Computed values

Within r2SCAN on r2SCAN+rVV10 geometries, a surface Ti atom (bonded to 5 N, and to Cl of the adsorbate; level with the adsorbate-free surface's top heavy atom; one of 4 alike) beside intact adsorbed ZrCl4 on bare (100) face of TiN (surface concentration Γ = 0.86 nm⁻²) is found to have a net Bader charge of the titanium atom in the ground state of 1.80 e and a Bader charge of Ti with the core hole (hole charge included) of 1.43 e.